At the PBEsol level, PbHf3O4H6 [Fm-3m] (at 12 GPa) shows a volume of 9.7 Å³/atom. According to MACE-MPA-0 (machine-learned potential), Fe3CoPt3Ni5 [Pmm2] has a volume of 12.5 Å³/atom. At the PET-OMat-S (machine-learned potential) level, hexagonal HfNb₅N₆ [P6̄m2] shows a volume of 11.0 Å³/atom. At the PBE level, alpha-NaBH4 [F-43m] shows a volume of 9.7 Å³/atom.